Simulation summary

Crystal, Symmetry, System, Functional, Remark, Bader charge of Sn in the lowest-energy configuration [e], Sn magnetic moment in the lowest-energy configuration [Bohr magnetons], Relaxation volume Ω_rel of the lowest-energy state [Å^3], Shortest Sn–Os interatomic distance in the most stable configuration [Å], Shortest Sn–Al interatomic distance in the most stable configuration [Å]
OsAl, Pm-3m, "Sn migration by the vacancy mechanism, on Al's site, paired with a vacancy of Al", DFT-r2SCAN, in the lowest pair an atom of Os has filled the Al vacancy and left its own site empty, 0.69, 0, 5.1, 2.63, 2.93